First-principles data

HSE gives a Ti dopant on a Ge site (TiGe) in tetragonal ordered Ge0.25Si0.75 (P-4m2) (ordered structure, atoms exchanged with the bulk elements) (remark: a hybrid suits this metal reservoir poorly; not checked against measurements) a formation energy with the Fermi level at midgap of 2.05 eV, an energy of formation for net charge 0 with the electron chemical potential at the VBM of 2.05 eV and an energy of formation for net charge -1 with the electron chemical potential at the VBM of 2.84 eV.
r²SCAN predicts that S on N's site next to a vacancy of Ga in wurtzite GaN (P63mc) (charge -2, Cs symmetry, local vibrational mode: the 2nd highest of 4, in a phonon gap) has a mode kinetic energy fraction on the defect S of 0.53, a mode KE fraction on one nearby N of 0.11, a mode KE fraction on one Ga (2.24 Å from defect S) of 0.08, a mode KE fraction on one Ga (2.26 Å from defect S) of 0.05 and an angle between the c axis and the displacement of the defect S atom of 36 °.
HSE06 ΔSCF on r2SCAN geometries gives an O atom (of a hydroxyl; neighbours Ga at 1.86 Å (which has 4 O), Ga at 1.97 Å (5 O); H at 0.968 Å; 0.97 Å from the defect) at interstitial H (charge -1; as a hydroxyl; nearest metals Ga at 2.4 Å, Ga at 2.4 Å, Ga at 2.9 Å, Ga at 3.3 Å and Ga at 3.4 Å) in Ga2O3 in the amorphous state (remark: a learned potential made the glass; metals trap two of the electrons; includes a lasting rearrangement of the glass; without the cell's charged background, about 0.2 eV higher per unit of positive charge) an O 1s BE shift vs. mean O BE of the defect-free film of 1.82 eV.
r2SCAN on HSE06 geometries predicts that the vacancy-Hf pair (VN–HfAl) in wurtzite AlN (P63mc) (charge 0, spin 1, about Cs symmetry, nucleus: Al with 3 N at 1.90 to 1.92 Å, 2.92 Å from the atom with the most spin, mean of 2 alike) (remark: the isotropic part lacks core polarization) has a ²⁷Al isotropic hyperfine coupling constant of 100 MHz and a ²⁷Al anisotropic hyperfine constant b (A∥ = a + 2b) of 8.64 MHz.
TASK on r2SCAN geometries predicts that CdTe:I (F-43m, N_I = 2.3×10²⁰ cm⁻³, 1.56% of Te sites) (ordered neutral dopants, r2SCAN+rVV10 lattice parameters of the pristine host, spin-orbit coupling neglected) (remark: not checked against measurements) has a doping-induced valence band edge shift (aligned at the host cores) of -0.022 eV, a VBM spectral weight of 97 %, an iodine character of the valence band edge of 0.2 %, a change in CBM energy due to doping, with the host atom cores as reference of -0.037 eV, a fraction of spectral weight preserved at the conduction band edge of 100 % and an I character of the CBM of 0.5 %.
GGA-PBEsol gives a SrTiO3–CaZrO3 perovskite superlattice with (111) orientation (2 then 2 cation planes, unstressed, s.g. R3, a ≤ b ≤ c in pseudocubic axes) (remark: the same calculation in r2SCAN+rVV10 missed its lab check; the cell is polar, so this may be a frozen ferroelectric's response; omits the quantum motion that keeps real SrTiO3 non-polar) a soft phonon frequency for polarization along b of 187 cm^-1, a soft-mode frequency along the c axis of 187 cm^-1 and a relative weight of the soft mode in the phonon part of the permittivity (E ∥ c) of 0.11.
LDA on r2SCAN+rVV10 geometries gives a short-circuited Pt(111)/Hf0.5Zr0.5O2(111)/Pt(111) capacitor with the film in the ferroelectric Pca2_1 phase (6 cation planes thick, ordered alloy, fcc Pt strained to fit the film, abrupt single-domain model, polarization counted from cubic fluorite, with 1/2 O added for each outermost cation at its top interface, polarized away from the top interface) (remark: the same calculation in HSE06 missed its lab check; an electrode reconstructed) a Φ_n (P pointing away from the interface) of 2.76 eV, an electron Schottky barrier height with polarization pointing toward the interface of 2.07 eV, a hole Schottky barrier height with polarization pointing away from the interface of 1.19 eV and an E_F − E_V at the interface that the polarisation points towards of 1.88 eV.
r2SCAN+rVV10 gives a C atom (in C3H11AlNO3; bonded to 3 H and N; one of 3 alike) of the adsorbed product of the step O-AlH2(NMe3)* + O3 → O-AlH(NMe3)(OOOH)* (earlier: AlH3(NMe3) binds at O-H and loses H as H2) on (101)-oriented α-cristobalite SiO2 with a single-silanol surface concentration of 4.9 × 10¹⁴ cm⁻² (areal coverage of 0.61 per square nanometer) (remark: the product may have lower forms) a bonded C–H distance of 1.09 Å, a bonded C–N distance of 1.48 Å and a height above the topmost non-hydrogen atom of the adsorbate-free surface of 1.9 Å.
r2SCAN+rVV10 predicts that monoclinic (P21/c) Hf0.5Zr0.5O2 with Y on 12.5% of the cation sites and Mo on 6.25% of the cation sites (stress-free, one quasi-random Hf13Zr13Y4Mo2O64 cell) (remark: not checked against measurements) has a direction-averaged optical permittivity of 4.90.
rev-vdW-DF2 gives Co diffusion along the coherent interface of Cu(111) with two sheets of h-BN (matched at 1:1 surface cells, rotated by 0°, BN strained by 0.7% and 0.7%) (remark: the same calculation in r2SCAN missed its lab check; an idealized interface) an energy of the segregated solute minus that at its most stable site in bulk Cu of 0.04 eV.
r2SCAN+rVV10 predicts that the band of the antisymmetric C-H stretch of CH3 bonded to C (3 modes per cell) at the reacting site after the step O-H* + AlEt3 → O-AlEt2* + C2H6 on hydroxylated monoclinic HfO2(-111) slab carrying 2.3 bridging and 2.3 terminal OH groups per square nanometer (cell area 1.3 nm²) (remark: such values missed their lab check in r2SCAN+rVV10; the product may have lower forms) has a lower end of the band's harmonic frequency range of 3033 cm^-1, a ν̃_harm of the band's highest-wavenumber component of 3073 cm^-1, a band position in the harmonic approximation with the electric vector perpendicular to the surface of 3036 cm^-1 and a harmonic frequency for in-plane polarization of 3049 cm^-1.
optB88-vdW//rev-vdW-DF2 predicts that the reaction HCOOH* → CHOH* + O* on Ir(111) precovered with 1.9 hfac per nm² (1.61 nm² cell, hfac: hexafluoroacetylacetonate) (remark: the same calculation in rev-vdW-DF2 missed its lab check on clean surfaces' barriers) has an activation energy (E_a) relative to the adsorbed reactant state of 1.00 eV and an activation energy of the reverse reaction from the separately adsorbed products of 0.70 eV.
ωB97X-D3(BJ) gives the transition state of the gas-phase protolysis InH(CH3)2 + H2 → InH2(CH3) + CH4 (singlet path) an imaginary frequency magnitude of 1576 cm^-1, a length of the additional In-H bond between the two reactants of 1.88 Å, an order of the additional indium-hydrogen bond between the two reacting species from Mayer analysis of 0.20 and a net charge of the first reactant fragment from Hirshfeld population analysis of 0.06 e.
PBEsol ΔSCF on HSE06 geometries predicts that a Hf atom (bonded to 1 H at 1.97 Å, 5 O at 1.98 to 2.36 Å and 1 Si at 2.79 Å; bonded to the added H; 1.3 Å into the amorphous HfO2 from the interface) at an O vacancy with added H (charge -1; 1.6 Å into the amorphous HfO2 from the interface) in a stack of amorphous HfO2 on amorphous SiO2 (remark: atoms' shifts narrowly missed their lab check; one small model of the interface; includes a wider rearrangement of the stack; atoms move off their sites; the frozen core made Hf's shifts 21% too large in test molecules) has a XPS binding-energy shift of Hf 4f from the same atom's defect-free value of -0.62 eV, an initial-state Hf 4f binding energy shift relative to the same atom in the defect-free structure of -0.31 eV and a core-hole screening contribution to the Hf 4f shift with respect to the same atom in the absence of the defect of -0.31 eV.
harmonic transition-state theory on r2SCAN+rVV10//rev-vdW-DF2 predicts that the reaction Zr(CH3O)(MeCp)2(CH3)* + H* → Zr(MeCp)2(CH3)* + CH3OH* on Si-terminated ZrSi2(021) (axes c < a < b) (remark: the same calculation in rev-vdW-DF2 missed its lab check on barriers; only an estimate, as no saddle converged) has a lg(k_f/s⁻¹) at 200 °C, site-normalised, unit coverages of -10.5, a lg(k_f/s⁻¹) at 300 °C, site-normalised, unit coverages of -6.4, a lg(k_f/s⁻¹) at 400 °C, site-normalised, unit coverages of -3.6 and a log10(k_rev/s⁻¹) at 300 °C, per site at unit coverages of 3.6.
rev-vdW-DF2 predicts that atomically adsorbed chlorine on H-covered CoSi2(111) (Si-terminated, initial H coverage 10.8 per nm²) (surface cell area 1.12 nm²) has a sum of net atomic Bader charges over the adsorbate of -0.73 e, a ΔWF on adsorption of 0.35 eV and a top harmonic vibrational frequency of the adsorbed species of 301 cm^-1.
rev-vdW-DF2 predicts that CHCHCHCHCHC adsorbed on RuAl(110) exposing both Al and Ru atoms (remark: this method missed its lab check) has an energy of formation from CH4(g) and H2(g) of 5.48 eV.
rev-vdW-DF2 gives an ordered monolayer of the carboxylic acid C9H18O2 (R-COOH → RCOO* + H*, R = octyl, H* on a surface anion) on clean wurtzite ZnO(10-10) (packing density 4.47 molecules/nm², 3 per supercell) a number of gauche torsions along the tails, N_g of 0 per cell, an average number of bonds to the surface of 1.33 per molecule and an average adsorbate–substrate bond length d(O–Zn) of 1.96 Å.
rev-vdW-DF2 gives the band of the torsion of CH3 bonded to three Rh (one mode per cell) at the reacting site after the step InMe3 → InMe2* + Me* on bare rhodium (111) substrate (cell area 1.0 nm²) (remark: such values missed their lab check in r2SCAN+rVV10; the product may have lower forms) a ν̃_harm of 415 cm^-1.
HSE06 on r2SCAN+rVV10 geometries gives polar orthorhombic (Pca21) Hf0.5Zr0.5O2 with Ce on 6.25% of the cation sites ((001) film at +3% biaxial strain, one quasi-random Hf15Zr15Ce2O64 cell, uniform polarization reversal with oxygen crossing the cation planes, through Pbcm) a calculated VBM–CBM gap (at the transition state) of 3.33 eV.
r2SCAN with half a core hole predicts that an O atom (neighbours Ga at 1.86 Å (which has 4 O), Ga at 1.90 Å (5 O), In at 2.07 Å (5 O); 3.8 Å from the defect) at an O vacancy (charge 0; the missing O was bonded to 1 In and 2 Ga; nearest metals Ga at 1.7 Å, In at 1.8 Å, Ga at 2.4 Å, Ga at 3.4 Å and Ga at 3.4 Å) in amorphous ternary oxide containing indium and gallium in a mole ratio of 1 to 2 (1 eV broadening applied, energy calibrant: measured ZnO peak) (remark: not checked against measurements; a learned potential made the glass; it may ionize in a larger cell) has an O K-edge peak absorption cross section (single peak) of 1.37 Mb.
DD-RSH-CAM gives a Se dopant on an O site (SeO) in alpha-TeO2 (P41212) (remark: the host's gap may be too wide) a (2+/0) CTL above the VBM of 1.80 eV, a (2+/0) CTL below the CBM of 3.17 eV, a (0/2−) CTL above the VBM of 3.63 eV and a (0/2−) CTL below the CBM of 1.34 eV.
binary-encounter-Bethe (BEB) theory on G0W0 levels//ωB97X-D3(BJ) gives gaseous Hdmamp (name: 1-dimethylamino-2-methyl-2-propanol) (remark: not checked against measurements) an electron ionization (EI) cross-section peak energy of 76 eV.
G0W0@ωB97X-D3(BJ)//ωB97X-D3(BJ) predicts that gaseous Zn(NMe2)2 (name: bis(dimethylamido)zinc) (remark: not checked against measurements) has a binding energy of occupied level 2, counted from the highest, with levels of like energy grouped of 11.1 eV, a binding energy of occupied level 3, counted from the highest, with levels of like energy grouped of 11.6 eV, a binding energy of occupied level 4, counted from the highest, with levels of like energy grouped of 12.9 eV, a binding energy of occupied level 5, counted from the highest, with levels of like energy grouped of 13.5 eV, a binding energy of occupied level 6, counted from the highest, with levels of like energy grouped of 14.6 eV and a binding energy of occupied level 7, counted from the highest, with levels of like energy grouped of 15.1 eV.
r²SCAN gives an O vacancy (charge +2) in amorphous In-Ga oxide (In:Ga = 1:1) (remark: not checked against measurements; a learned potential made the glass; with the core hole its sign may differ; some sites aren't minima in HSE06; some sites include a lasting rearrangement of the glass) a 1σ dispersion of the initial-state O 1s binding energy shift among 38 sites, averaged per site over O within 4 Å of the defect, relative to the same atoms without the defect of 0.15 eV.
ωB97M-V/C-PCM//B3LYP-D4 predicts that aqueous-phase scission of the indium–nitrogen bond in In(OH)2(H2O)-NHIn(OH)2(H2O) (a molecular model for InN) by the F⁻ ion (plus 3 explicit H2O, etchant conc. 1 M, route beginning with attachment of the incoming group to the metal) (remark: this method missed its lab check; the metal has fewer neighbors than in many solids, so may react far more easily than its film; the metal may hold too few waters; ωB97M-V's barriers on metals are below measured ones; forms with a further bridge, which can be much lower, were left out) has a largest free energy barrier at 25 °C measured from the reactants or any preceding minimum of 57.9 kJ/mol and a log10(k_Eyring/s⁻¹) per bond at 25 °C with 1 mol/L etchant of 2.6.
transition-state theory on rev-vdW-DF2//r2SCAN+rVV10 gives the etch step (*N)2(*NH)Si(OCH3) + HF(g) + H2O(g) → (*N)2SiF(OCH3)···*NH2 + H2O(g) (HF adding across the Si-N back bond (to *NH), with H2O as the proton's relay) on β-phase Si3N4 (0001) surface functionalized with NH2 at 6.0 groups/nm² and NH at 6.0 groups/nm² (1.50 nm² surface cell) (remark: r2SCAN+rVV10 missed its lab check on barriers; the products lie above the transition state) a log₁₀[k(25 °C)/s⁻¹] for reaction from the adsorbed complex of -8.5, a log₁₀[k(250 °C)/s⁻¹] for reaction from the adsorbed complex of 0.6 and a log₁₀[k(600 °C)/s⁻¹] for reaction from the adsorbed complex of 5.3.
r2SCAN with HSE06 band edges predicts that Ni on Ti's site in Pb2ZrTiO6 (R3m) (remark: less sure for a partly filled d or f shell; a charge may not be stable; the carriers may be the host's own; the host's gap is unsure; this method missed its lab check) has a (2−/4−) CTL above the VBM of 3.61 eV and a (2−/4−) CTL below the CBM of 0.27 eV.
G0W0@ωB97X-D3(BJ)//ωB97X-D3(BJ) gives gaseous GaBr3(NHMe2) (name: tribromo(dimethylamine)gallium) (remark: not checked against measurements) a binding energy of occupied level 8, counted from the highest, with levels of like energy grouped of 14.9 eV, a binding energy of occupied level 9, counted from the highest, with levels of like energy grouped of 15.4 eV, a binding energy of occupied level 10, counted from the highest, with levels of like energy grouped of 16.8 eV, a binding energy of occupied level 11, counted from the highest, with levels of like energy grouped of 17.6 eV, a binding energy of occupied level 12, counted from the highest, with levels of like energy grouped of 18.6 eV and a binding energy of occupied level 13, counted from the highest, with levels of like energy grouped of 22.7 eV.
r2SCAN+rVV10 predicts that the etch step (*Ge)SiH2F → *GeF + SiH2(g) (SiH2 leaving) on Ge(111), with one H on each top Ge atom (1.25 nm² cell) (remark: its k-points omit Γ, so the gap may be too wide) has a slab HOMO energy vs. vacuum before the reaction step of -4.79 eV and an E_LUMO − E_vac of the slab before reaction of -3.30 eV.
HSE predicts that a Zn interstitial (Zn_{i}) in cubic Y2O3 (in the most stable geometry along its diffusion pathway) (remark: not checked against measurements) has a relaxation volume ΔV_rel of the +2 charge state, Fermi energy at the valence band edge of 10.9 Å³ and a relaxation volume ΔV_rel of the +2 charge state, Fermi energy at the conduction band edge of 20.1 Å³.
r²SCAN gives the 13 non-hydroxyl O atoms (those within 4 Å of the defect) at interstitial H (charge -1; as a hydroxyl; nearest metals Zn at 2.3 Å, Zn at 2.5 Å, Zn at 2.8 Å, Zn at 3.0 Å and Zn at 3.4 Å) in amorphous Ga-Zn oxide (Ga:Zn = 1:5) (remark: not checked against measurements; a learned potential made the glass; metals trap two of the electrons, and in HSE06 such forms are almost never as stable as charge +1; includes a lasting rearrangement of the glass; without the cell's charged background, about 0.2 eV higher per unit of positive charge) an initial-state ⟨E_B(defect) − E_B(no defect)⟩ for the O 1s level of the same atoms of -0.08 eV.